| crystal | system | theory | remark | result |
|---|---|---|---|---|
| isolated slab with 8 metal-atom layers built from bulk P21/c ZrO₂ in the (011) orientation | in-plane lattice constants optimized, areas taken before relaxation, unpassivated | HSE06 on r2SCAN+rVV10 geometries | this method missed its lab check; the k-mesh can miss a band edge | ionisation energy from the bulk band edge (mean of both faces) 7.11 eV |
| a free-standing (100) film of 8 cation layers cut from polar orthorhombic (Pca21) Hf0.5Zr0.5O2 | polar axis c, Hf and Zr in alternate planes, with 2 H2O taken up on each face per 26 Å² cell | HSE06 on r2SCAN+rVV10 geometries | not checked against measurements; sensitive to the arrangement of H; the k-mesh can miss a band edge | ionisation energy EI on the P+ side 6.76 eV; IE of the P⁻ face 7.20 eV; electron affinity of the positive polar surface 1.18 eV; electron affinity E_vac − EC on the side with negative bound polarization charge 1.63 eV; theoretical electronic band gap (counting any surface states) 5.6 eV |